DFT (r2SCAN) run on CaAg2Ge2 (I4/mmm) finished: second-order elastic constant C11 = 121 GPa, second-order elastic constant C12 = 35.3 GPa, second-order elastic constant C13 = 57.6 GPa, second-order elastic constant C33 = 131 GPa, second-order elastic constant C44 = 34.5 GPa, second-order elastic constant C66 = 23.5 GPa